{"compound": "HfPdGa2", "space_group": "P4/mmm", "method": "DFT (r2SCAN)", "resistivity–mean free path product in the basal plane [10⁻¹⁶ Ω m²]": 10.09, "ρ_0 × λ (∥ c) [10⁻¹⁶ Ω m²]": 12.49}
{"compound": "Ba-Rh-Sn compound BaRh2Sn", "space_group": "R-3m, no. 166", "method": "DFT (r2SCAN)", "resistivity–mean free path product in the basal plane [10⁻¹⁶ Ω m²]": 9.782}
{"compound": "Ti-Ta-W-Pt compound TiTaWPt", "space_group": "P4mm, no. 99", "method": "DFT (r2SCAN)", "resistivity–mean free path product in the basal plane [10⁻¹⁶ Ω m²]": 11.45, "ρ_0 × λ (∥ c) [10⁻¹⁶ Ω m²]": 15.14}
{"compound": "TiZrIn", "space_group": "P63/mmc", "method": "DFT-PBEsol", "resistivity–mean free path product in the basal plane [10⁻¹⁶ Ω m²]": 18.13, "ρ_0 × λ (∥ c) [10⁻¹⁶ Ω m²]": 6.918, "Poisson's ratio ν_H in the Hill approximation": 0.295, "longitudinal acoustic velocity (polycrystalline average) [km/s]": 5.037, "speed of sound (shear waves, polycrystal) [km/s]": 2.716, "Θ_D (elastic) [K]": 334.3}
{"compound": "Mg-Sc-Pt compound MgScPt", "space_group": "I4mm, no. 107", "system": "lattice fixed to that of MgScNi", "method": "optPBE-vdW", "resistivity–mean free path product in the basal plane [10⁻¹⁶ Ω m²]": 13.27, "ρ_0 × λ (∥ c) [10⁻¹⁶ Ω m²]": 9.556}
{"compound": "WTaN2", "space_group": "P3m1", "method": "DFT-PBEsol", "resistivity–mean free path product in the basal plane [10⁻¹⁶ Ω m²]": 8.732, "ρ_0 × λ (∥ c) [10⁻¹⁶ Ω m²]": 11.08}
{"compound": "Ta-Rh-Pt compound TaRhPt", "space_group": "P63/mmc, no. 194", "method": "DFT-PBEsol", "resistivity–mean free path product in the basal plane [10⁻¹⁶ Ω m²]": 26.93, "ρ_0 × λ (∥ c) [10⁻¹⁶ Ω m²]": 25.18, "Poisson's ratio ν_H in the Hill approximation": 0.368, "longitudinal acoustic velocity (polycrystalline average) [km/s]": 4.707, "speed of sound (shear waves, polycrystal) [km/s]": 2.151, "Θ_D (elastic) [K]": 290.6}
{"compound": "Au2GeSb", "space_group": "R3m", "method": "DFT (r2SCAN)", "resistivity–mean free path product in the basal plane [10⁻¹⁶ Ω m²]": 10.42, "ρ_0 × λ (∥ c) [10⁻¹⁶ Ω m²]": 9.647}
{"compound": "TiAl3-type TaPd3", "method": "DFT (r2SCAN)", "resistivity–mean free path product in the basal plane [10⁻¹⁶ Ω m²]": 13.89, "ρ_0 × λ (∥ c) [10⁻¹⁶ Ω m²]": 17.95}
{"compound": "MgZr2Rh", "space_group": "P4mm", "method": "DFT (r2SCAN)", "resistivity–mean free path product in the basal plane [10⁻¹⁶ Ω m²]": 18.58, "ρ_0 × λ (∥ c) [10⁻¹⁶ Ω m²]": 25.20}
{"compound": "Hf-Pt-Ag-Cu compound HfPtAgCu", "space_group": "I-4m2, no. 119", "system": "lattice fixed to that of HfPtPdCu", "method": "DFT (r2SCAN)", "resistivity–mean free path product in the basal plane [10⁻¹⁶ Ω m²]": 16.26, "ρ_0 × λ (∥ c) [10⁻¹⁶ Ω m²]": 35.52}
{"compound": "niobium gallium carbide (Nb2GaC)", "space_group": "R-3m, no. 166", "method": "DFT (r2SCAN)", "resistivity–mean free path product in the basal plane [10⁻¹⁶ Ω m²]": 11.81, "ρ_0 × λ (∥ c) [10⁻¹⁶ Ω m²]": 12.23, "total energy with respect to the R3m structure [meV per atom]": 83.88}
{"compound": "tungsten titanium germanide (WTiGe2)", "space_group": "P-6m2, no. 187", "method": "DFT (r2SCAN)", "resistivity–mean free path product in the basal plane [10⁻¹⁶ Ω m²]": 10.07, "ρ_0 × λ (∥ c) [10⁻¹⁶ Ω m²]": 23.70}
{"compound": "BaSrIn2", "space_group": "P4/mmm", "method": "DFT (r2SCAN)", "resistivity–mean free path product in the basal plane [10⁻¹⁶ Ω m²]": 14.85, "ρ_0 × λ (∥ c) [10⁻¹⁶ Ω m²]": 46.36}
{"compound": "Mg-Nb-Pt compound MgNbPt2", "space_group": "P4/mmm, no. 123", "method": "DFT (r2SCAN)", "resistivity–mean free path product in the basal plane [10⁻¹⁶ Ω m²]": 12.89, "ρ_0 × λ (∥ c) [10⁻¹⁶ Ω m²]": 12.78}
{"compound": "calcium scandium sulfide (CaScS2)", "space_group": "P4/mmm, no. 123", "system": "lattice fixed to that of CaYS2", "method": "DFT (r2SCAN)", "resistivity–mean free path product in the basal plane [10⁻¹⁶ Ω m²]": 16.74, "ρ_0 × λ (∥ c) [10⁻¹⁶ Ω m²]": 18.57}